Simulation summary

Within DFT-PBEsol, the band of the symmetric Ge-H stretch of GeH3 bonded to Ge (one mode per cell) at the reacting site after the step GeH4(g) → GeH3* + H* (at the two atoms of one dimer (bare Si and bare Ge)) on otherwise H-passivated Si(001)-(2×1) surface (A$_{cell}$ = 2.4 nm²) (remark: not checked against measurements; the product may have lower forms; rough, from few k-points) is found to have an infrared band strength per cell, summed over the two in-plane axes of 59 km/mol.